At the optB88-vdW//rev-vdW-DF2 level, the reaction AlCl3* → AlCl2* + Cl* on Al/Co-terminated CoAl(110) (remark: the same calculation in rev-vdW-DF2 missed its lab check; it probably has a faster way to split; DFT didn't follow the whole path) shows an activation barrier from the adsorbed reactant of 0.43 eV and an energy of the transition state relative to the gas-phase reactant of -1.53 eV.
At the binary-encounter-Bethe (BEB) theory on Hartree-Fock orbitals with an ωB97M-V threshold level, gaseous B(CF3)3 (name: tris(trifluoromethyl)borane) (remark: not checked against measurements; its ionization threshold is unsure) shows a total electron-impact ionization cross section at 15 eV of 0.130 Å², a total electron-impact ionization cross section at 20 eV of 0.739 Å², a total electron-impact ionization cross section at 30 eV of 4.32 Å², a total electron-impact ionization cross section at 50 eV of 9.34 Å², a total electron-impact ionization cross section at 70 eV of 11.8 Å² and a total electron-impact ionization cross section at 100 eV of 13.1 Å².
At the r2SCAN molecular dynamics level, a knocked-on nitrogen atom in AlN [P63mc] (wurtzite, coordinated by 4 Al, 192-atom supercell at 0 K, recoil direction about 3° from [11-20] and 38° from the direction to a bonded neighbor, impact parameter 0.2 Å with the N atom 3.1 Å ahead, single trajectory at a recoil energy of 20.6 eV) shows a potential energy over the perfect crystal's (at 2.7 fs) of 2.31 eV, a potential energy over the perfect crystal's (at 3.41 fs) of 3.65 eV, a potential energy over the perfect crystal's (at 5.75 fs) of 7.83 eV, a potential energy over the perfect crystal's (at 8.47 fs) of 7.77 eV, a potential energy over the perfect crystal's (at 12.34 fs) of 9.15 eV and a potential energy over the perfect crystal's (at 18.09 fs) of 12.24 eV.
At the B2GP-PLYP-D3(BJ)//ωB97X-D3(BJ) level, the gas-phase dissociation Ru(PhEt)(cod) → Ru(cod) + PhEt (PhEt: ethylbenzene, cod: 1,5-cyclooctadiene) (remark: not checked against measurements) shows a bond dissociation energy at 0 K of 2.97 eV.